homogeneous gas-phase protolytic reaction between TaCl5 and N2H4 producing Ta(NH2NH)Cl4 and HCl
functional: PBE0-D3(BJ)//ωB97X-D3(BJ)
remark: the same calculation in ωB97M-V missed its lab check on activation energies
H(TS) − ΣH(isolated starting reactants) at 298 K for step 1 of 2 on the singlet path: -15.3 kJ/mol

gas-phase reaction Hf(N(CH3)2)3Cp + cyclo[OSiH2OSiH2] → Hf(OSiH2OSiH2N(CH3)2)(N(CH3)2)2Cp, second reactant: a molecular model of a siloxane ring of two Si; surface modeled: silica
functional: ωB97M-V//ωB97X-D3(BJ)
remark: not checked against measurements
H(TS) − ΣH(isolated starting reactants) at 298 K for step 2 of 2 on the singlet path: -119.5 kJ/mol

gas-phase reaction Hf(CH3O)3Cp + HOSiH2OSiH2OH → Hf(OSiH2OSiH2OH)(CH3O)3 + CpH, path: direct proton transfer from the second OH; second reactant: a molecular model of a pair of neighbouring silanols; surface modeled: silica
functional: ωB97M-V//ωB97X-D3(BJ)
remark: not checked against measurements
H(TS) − ΣH(isolated starting reactants) at 298 K for step 1 of 2 on the singlet path: -9.7 kJ/mol

gas-phase protolysis CoCp2 + HI → CoCpI + CpH
functional: ωB97M-V//ωB97X-D3(BJ)
remark: this method missed its lab check on activation energies
transition-state enthalpy at 298 K (relative to the separated reactants, doublet path, step 1 of 2): 65.5 kJ/mol

gas-phase abstraction pathway from RhCl(PF3)2 + SiH3 to Rh(PF3)2 + SiH3Cl
functional: PW6B95-D3(BJ)//ωB97X-D3(BJ)
remark: the same calculation in ωB97M-V missed its lab check on activation energies; the saddle lies below the separated products; part of the path wasn't followed, so the barrier may be higher
transition-state enthalpy at 298 K (relative to the separated reactants, doublet path): -157.0 kJ/mol

gas-phase ligand exchange between CrO2Cl2 and BH3 to form CrH(O)2Cl and BH2Cl
functional: ωB97M-V//ωB97X-D3(BJ)
remark: not checked against measurements
H(TS) − ΣH(isolated starting reactants) at 298 K for step 2 of 2 on the singlet path: -32.1 kJ/mol

addition channel of the gas-phase MoO2I2 + HCHO reaction leading to Mo(HCOO)(OH)I2
functional: PW6B95-D3(BJ)//ωB97X-D3(BJ)
remark: not checked against measurements
H(TS) − ΣH(isolated starting reactants) at 298 K for step 1 of 2 on the singlet path: 73.2 kJ/mol

vapor-phase SiH2 insertion into a bond of AlF3 producing Al(SiH2F)F2
functional: PW6B95-D3(BJ)//ωB97X-D3(BJ)
remark: the same calculation in ωB97M-V missed its lab check on activation energies
H(TS) − ΣH(isolated starting reactants) at 298 K for step 2 of 2 on the singlet path: -144.5 kJ/mol

oxygen atom transfer between VOCl3 and CO to give VCl3 and CO2 in the gas phase
functional: PW6B95-D3(BJ)//ωB97X-D3(BJ)
remark: the same calculation in ωB97M-V missed its lab check on activation energies; spin-contaminated; part of the path wasn't followed, so the barrier may be higher
Δ‡H at 298 K referenced to the separated reactants (singlet reaction path): 132.4 kJ/mol

gas-phase reaction Al(CH3CH(CH3)O)(CH3)2 + cyclo[OSiH2OSiH2OSiH2] → Al(OSiH2OSiH2OSiH2OCH(CH3)2)(CH3)2, second reactant: a molecular model of a siloxane ring of three Si; surface modeled: silica
functional: r2SCAN-D4//ωB97X-D3(BJ)
remark: not checked against measurements
H(TS) − ΣH(isolated starting reactants) at 298 K for step 2 of 2 on the singlet path: -86.9 kJ/mol

gas-phase oxidative addition Rh(EtCp) + H2 → RhH2(EtCp)
functional: PBE0-D3(BJ)//ωB97X-D3(BJ)
remark: the same calculation in ωB97M-V missed its lab check on activation energies; DFT didn't confirm the whole path
enthalpy of the transition state at 298 K relative to the separated reactants for step 2 of 2 on the triplet pathway: -32.8 kJ/mol

homogeneous gas-phase silylation step RhCl(CO)2 + Si2Cl6 → Rh(SiCl3)(CO)2 + SiCl4
functional: ωB97M-V//ωB97X-D3(BJ)
remark: not checked against measurements
H(TS) − ΣH(isolated starting reactants) at 298 K for step 2 of 2 on the singlet path: -94.7 kJ/mol